First-principles data

AgCl8Rb3Tl3 (space group No. 12); r2SCAN+rVV10 shifted to the HSE06 gap; nb(589 nm): 1.91; refractive index (589 nm, 60° from c): 1.95; principal refractive index at 589 nm (25° from a): 2.08
Bi3InSe6 (space group No. 11); r2SCAN shifted to the HSE06 gap + SOC; refractive index (589 nm, 12° from c): 4.42; principal refractive index at 589 nm (10° from a): 4.56; nb(589 nm): 4.82
Bi3NbO7 (space group No. 20); r2SCAN shifted to the HSE06 gap; refractive index for 589 nm light polarised parallel to the a-axis: 2.55; nb(589 nm): 2.59; refractive index along the c axis at 589 nm: 2.54
Cs2CaCuCl6 (space group I4/mmm); r2SCAN+rVV10 shifted to the HSE06 gap; no(589 nm): 1.80; refractive index along the c axis at 589 nm: 1.84
O12P4Ti (space group No. 60); r2SCAN shifted to the HSE06 gap; refractive index for 589 nm light polarised parallel to the a-axis: 1.67; nb(589 nm): 1.63; refractive index along the c axis at 589 nm: 1.72
Br6Ga2Pa (space group No. 148); r2SCAN+rVV10 shifted to the HSE06 gap; no(589 nm): 1.98; refractive index along the c axis at 589 nm: 1.99
wurtzite CdTe (space group P63mc); r2SCAN+rVV10 shifted to the HSE06 gap; no(589 nm): 2.94; refractive index along the c axis at 589 nm: 2.97 [experimental value: CdTe (F-43m): refractive index 2.75 (at 1400 nm); CdTe (phase not stated): refractive index 2.6593 (at 6000 nm, 80 K)]
C14H12Cl4Sn (space group C2/c); r2SCAN+rVV10 shifted to the HSE06 gap; nb(589 nm): 1.83; n(589 nm) nearly ⊥ ab: 1.96; principal refractive index at 589 nm (5° from a): 2.02
Br2CeCl (space group No. 11); r2SCAN+U shifted to the HSE06 gap; refractive index (589 nm, 30° from c): 1.88; principal refractive index at 589 nm (56° from a): 1.91; nb(589 nm): 1.94
Cl4FeK (space group No. 52); r2SCAN+U+rVV10 shifted to the HSE06 gap; refractive index for 589 nm light polarised parallel to the a-axis: 1.81; nb(589 nm): 1.78; refractive index along the c axis at 589 nm: 1.78
Li2Pb3Br8 (space group C2/m); r2SCAN shifted to the HSE06 gap + SOC; principal refractive index at 589 nm (31° from a): 2.18; nb(589 nm): 2.23; refractive index (589 nm, 10° from c): 2.23
Ba2F2MnTe2 (space group No. 115); r2SCAN+rVV10 shifted to the HSE06 gap; no(589 nm): 2.46; refractive index along the c axis at 589 nm: 2.29